First-principles data

Compound & Space group & Method & Remark & Electron band mass [m0] \\
\hline
trigonal Hf1 S5 Se1 Sn2 & P3m1 & BEEF-vdW & doubtful: it relaxed to a cell whose proportions differ from the given one's by over 8% & 0.56 \\
trigonal As1 Bi1 Ca1 O6 & P312 & DFT (PBEsol) & - & 0.41 \\
trigonal Cl6 In1 Mg1 Rb1 & P312 & DFT (PBEsol) & - & 0.73 \\
orthorhombic Ba1 Bi2 O1 Sr3 & Immm & DFT-LDA & - & 0.08 \\
rhombohedral Al1 Bi2 O6 Sc1 & R3 & DFT (PBEsol) & - & 0.56 \\
Hf2N2AtBr & C2/c & HSE06+D3(BJ) & - & 0.45 \\
rhombohedral ordered Ba0.8Ca0.2Te & R-3m & DFT (PBEsol) & - & 0.35 \\
orthorhombic O4 Se1 Te1 & Pmc21 & rVV10 & - & 0.90 \\
monoclinic As1 O4 Sc1 & P21/c & mTASK & - & 0.56 \\
tetragonal Cd4 Cs1 P3 & P4/mmm & DFT (PBEsol) & - & 0.25 \\
cubic Li1 Nb1 Os1 Sn1 & F-43m & mBEEF & - & 0.38 \\
monoclinic Ba1 Ca3 Te5 Zn1 & Cm & DFT (PBEsol) & - & 0.88 \\
MgGe2S2Se & Immm & DFT (PBEsol) & - & 0.17 \\
rhombohedral Cd2 Hg1 Mg2 Te5 & R3m & TASK & - & 0.14 \\
trigonal C3 Si2 Ti1 & P3m1 & TPSS & doubtful & 1.02 \\
orthorhombic Al1 As2 In4 Sb3 & Imm2 & HSE06 hybrid DFT & - & 0.03 \\
rhombohedral Cl2 S1 Sr2 & R-3m & rev-vdW-DF2 & - & 0.72 \\
Cd3Zn3S2Se4 & P3m1 & DFT (PBEsol) & - & 0.09 \\
Li2CaPbBr6 & R3 & r2SCAN meta-GGA & - & 1.06 \\
tetragonal Al1 Nb1 O6 Sr2 & I4/m & DFT (PBEsol) & - & 0.89 \\
tetragonal Ag1 K2 O2 Rb1 & I4/mmm & r2SCAN meta-GGA & - & 0.88 \\
rhombohedral Lu1 Mg1 O1 P1 & R-3m & r2SCAN meta-GGA & - & 0.37 \\
triclinic B2 Ba2 Ca1 Se4 Te2 & P-1 & HLE16 & doubtful & 1.46 \\
tetragonal As1 Lu1 Nb1 O8 Y1 & I-4m2 & r2SCAN meta-GGA & - & 0.66 \\